At the r2SCAN level, TiAu8 (I4/mmm) shows a DOS within ~0.2 eV of E_F of 0.647 states/eV per atom.

According to r2SCAN, Eu4Sb2O (I4/mmm) (+2.4% biaxial strain in the (001) plane, other dimensions held) (remark: doubtful: the average over energy may be far from the value at the Fermi level itself, and can even change the other way) has a DOS within ~0.2 eV of E_F of 0.376 states/eV per atom.

At the PBEsol level, InPt2U2 (P4/mbm, #127) (remark: not the ground state) shows a DOS within ~0.2 eV of E_F of 2.635 states/eV per atom, a spin polarization around the Fermi energy of 67.52 % and a largest local spin magnetic moment μ_spin of 1.536 Bohr magnetons.

According to GAM, MnNaAs2 (I4/mmm, #139) (P = 1.5 GPa) has a DOS within ~0.2 eV of E_F of 0.422 states/eV per atom and a largest local spin magnetic moment μ_spin of 3.209 Bohr magnetons.

According to MS-PBEl, NbW2Ge2Si4 (Fmm2) (-2.25% uniaxial strain along [010]) has a DOS within ~0.2 eV of E_F of 0.280 states/eV per atom.

At the MS0 level, CoRu4Zr5 (P4/mmm, #123) (P = 9 GPa) (remark: doubtful) shows a DOS within ~0.2 eV of E_F of 0.373 states/eV per atom.

According to HISS, MoTiTa2Si4 (Pmm2, #25) (under uniaxial strain of +1% in the [010] direction) has a DOS within ~0.2 eV of E_F of 0.299 states/eV per atom, a strain energy of 1.514 meV per atom and a uniaxial tensile stress (negative in compression) of 2.675 GPa.

At the r2SCAN level, V3Pd (Pm-3m) shows a DOS within ~0.2 eV of E_F of 1.604 states/eV per atom and a mean Fermi velocity ⟨v_F⟩ of 2.749 10⁵ m/s.

At the PBEsol level, rock salt indium(III) phosphide shows a DOS within ~0.2 eV of E_F of 0.525 states/eV per atom and a mean Fermi velocity ⟨v_F⟩ of 7.575 10⁵ m/s.

According to rMS-RPBEl, FeTi7N2 (Fm-3m, #225) (remark: not the ground state) has a DOS within ~0.2 eV of E_F of 0.789 states/eV per atom, a spin polarization around the Fermi energy of 9.31 % and a largest local spin magnetic moment μ_spin of 2.565 Bohr magnetons.

According to PBEsol, Al4CuTi2 (R-3m, #166) has a DOS within ~0.2 eV of E_F of 0.690 states/eV per atom.

According to WC, Ni2Mg2Si3 (C2/m, #12) (P = 4 GPa) has a DOS within ~0.2 eV of E_F of 0.287 states/eV per atom.